First-principles data

Q: What does r2SCAN+rVV10 give for MgBe$_{2}$Te$_{3}$ in Cmc2$_{1}$?
A: The mass per unit volume is 4.57 g/cm3, the formation energy with respect to competing phases is 33 meV/atom and the E$_{coh}$ is 3.45 eV/atom.